Formula, Symmetry, Case, Theory, Result
PdK2H6, Fm-3m, lattice fixed to that of Rb2PdH6, PBEsol, wavenumber of the lowest-lying optical phonon at the Brillouin zone centre (negative if imaginary) 85.79 cm⁻¹; ε_∞ (isotropic average) 2.747; long-wavelength index of refraction (isotropic average) 1.657; double refraction (n_e − n_o) 0.000
SnMnIn, P4/nmm, -, PBEsol+DMFT, largest long-lived d-shell local moment in the paramagnetic state 3.391 μB; largest instantaneous d-shell magnetic moment 3.559 μB